Simulation summary

r2SCAN predicts that cubic K3Pt4Cd4 (I-43m, #217) has a net spin moment of 0.00 μB/atom.